Computed values

When IrTe6Cl3 in R-3c (at 300 K) is calculated with r2SCAN+rVV10, the percentage ratio of third-order to harmonic forces under classical thermal sampling is 17, the percent of heat-carrying phonon scattering due to four-phonon processes is 18 and the percentage of κ_lat carried by phonon coherences is 10.